Simulation summary

At the r2SCAN level, Li2O2 in #160 shows an O 2p electron count per atom (filled states) of 4.7 and a mean energy of the filled oxygen 2p states measured from the valence band edge of -3.38 eV.
According to r2SCAN, La4ZrSn3 in #140 has a La 5d electron count per atom (filled states) of 2.2, a DOS-weighted average of E − EF over occupied La 5d states of -1.68 eV, a La 4f electron count per atom (filled states) of 0.1, a DOS-weighted average of E − EF over occupied La 4f states of -1.27 eV, a Zr 4d electron count per atom (filled states) of 2.9 and a DOS-weighted average of E − EF over occupied Zr 4d states of -1.48 eV.
According to r2SCAN+rVV10, La3AuN in #62 has a N 2p electron count per atom (filled states) of 3.9 and a DOS-weighted average of E − EF over occupied N 2p states of -2.96 eV.
At the r2SCAN+U level, In2CrF6 in #2 shows an In 5s electron count per atom (filled states) of 0.8, a mean energy of the filled indium 5s states measured from the valence band edge of -5.96 eV, an In 5p electron count per atom (filled states) of 0.8, a mean energy of the filled indium 5p states measured from the valence band edge of -5.36 eV, a Cr 3d electron count per atom (filled states) of 4.3 and a mean energy of the filled chromium 3d states measured from the valence band edge of -1.65 eV.